1. Cu5Au2Ge [I4/mmm]: r²SCAN electronic density of states at the Fermi level N(EF) 0.29 per eV per atom
2. BaTa12S16 [No. 8]: r²SCAN electronic density of states at the Fermi level N(EF) 0.092 per eV per atom
3. La3SnSb [No. 65]: r²SCAN+rVV10 electronic density of states at the Fermi level N(EF) 0.35 per eV per atom
4. CaFeRuGe2 [No. 119]: r²SCAN electronic density of states at the Fermi level N(EF) 0.38 per eV per atom
5. La3CoPd [No. 14]: r²SCAN electronic density of states at the Fermi level N(EF) 0.80 per eV per atom
6. NbPtGe [No. 62]: r²SCAN electronic density of states at the Fermi level N(EF) 0.53 per eV per atom
7. ordered ZnIn0.5Ga4.5 [No. 191]: r²SCAN electronic density of states at the Fermi level N(EF) 0.35 per eV per atom
8. Ba4La4Cu4O9(BO3)3 [No. 25]: r²SCAN+U electronic density of states at the Fermi level N(EF) 0.062 per eV per atom
9. Sr3Pd6In2 [No. 229]: r²SCAN electronic density of states at the Fermi level N(EF) 0.42 per eV per atom
10. Zr5Al2Te2 [No. 64]: r²SCAN electronic density of states at the Fermi level N(EF) 0.42 per eV per atom
11. YbCu3Mn4O12 [Im-3]: r²SCAN+U electronic density of states at the Fermi level N(EF) 0.31 per eV per atom
12. Y2Fe12P7 [No. 174]: r²SCAN electronic density of states at the Fermi level N(EF) 0.43 per eV per atom